gas-phase reaction Nb((CH3)3CN)(N(CH3)2)3 + SiH4 → Nb((CH3)3CNH)(N(CH3)2)3(SiH3) | ωB97X-D3(BJ) | reaction entropy at 298 K and 1 bar -149.7 J/(mol K) | zero-point contribution to the reaction enthalpy 17.1 kJ/mol
Si(100)-(2×1), with one H on each dimer atom, Cl atom (bonded to In; one of 3 alike) of intact adsorbed InCl3, coverage 0.85 per nm² | HSE06 ΔSCF on r2SCAN+rVV10 geometries (remark: not checked against measurements; at best metastable, as a reacted form is lower) | core-level Cl 2p3/2 binding-energy shift (relative to Cl bonded to In in gaseous InCl3) -2.37 eV
bare, unpassivated (0001) surface of the α polymorph of Al2O3, Si atom (bonded to N and 3 C; one of 2 alike) of intact adsorbed SiMe3(NHSiMe3), at a coverage of 0.73/nm² | r2SCAN ΔSCF on r2SCAN+rVV10 geometries (remark: its lab check passed, but had no case like this) | core-level Si 2p3/2 binding energy (from the vacuum level of the adsorbate-free surface, calibrated to one measured line) 106.28 eV
amorphous In-Ga oxide (In:Ga = 1:1), O atom (bonded to 1 In and 2 Ga at 1.83 to 2.10 Å), defect-free, quenched sample 1 | r2SCAN with semicore states (remark: such values missed their lab check; a learned potential made the glass) | quadrupole coupling C_Q of ¹⁷O 3.35 MHz
gaseous TaMeCl4 | PBE0-D3(BJ) | Ta-C distance (centre to ligand) 2.130 Å | shortest Ta-Cl distance (centre to ligand) 2.273 Å | longest Ta-Cl distance (centre to ligand) 2.310 Å | intrinsic atomic orbital charge on the central Ta 1.36 e | Bader charge on the central Ta 2.53 e
supported Ag_4 cluster on bare c-TaN(100) with a distorted substrate, non-reacted adsorption configuration | r2SCAN+rVV10 (remark: this method missed its lab check; the slab's magnetism may be an artefact; a soft, vacancy-free slab, unlike the real crystal) | energy of the heaped or upright form less the flat-lying form 0.67 eV
gaseous Zr(OMe)2, name: dimethoxozirconium | ωB97M-V without VV10//ωB97X-D3(BJ) (remark: not checked against measurements; a ground state's spin is unsure; spin-contaminated) | mean static electronic polarizability 18.2 Å³
gaseous RhHCl2, name: dichlorohydridorhodium | ωB97M-V//ωB97X-D3(BJ) (remark: not checked against measurements; a ground state's spin is unsure) | vertical ionization energy 10.15 eV | adiabatic ionization energy (the cation is rearranged) 8.77 eV | vertical electron affinity 3.41 eV | adiabatic electron affinity 3.59 eV